Compound & System & Functional & Isotropic ¹¹B hyperfine coupling a [MHz] & Axial ¹¹B hyperfine coupling b (A∥ = a + 2b) [MHz] & Quadrupole coupling eQVzz/h of ¹¹B [MHz] & Net spin on the atom (in its Voronoi cell) [electrons] \\
\hline
hexagonal boron nitride & complex of a substitutional C impurity at the N site and a substitutional C impurity at the N site (C$_\text{N}$–C$_\text{N}$), at the measured lattice, charge -1, spin 1/2, about C2v symmetry, nucleus: B with 3 N at 1.43 to 1.46 Å, 2.91 Å from the atom with the most spin, mean of 2 alike & PBEsol on HSE06 geometries & -1.10 & 0.28 & 3.43 & 0.000 \\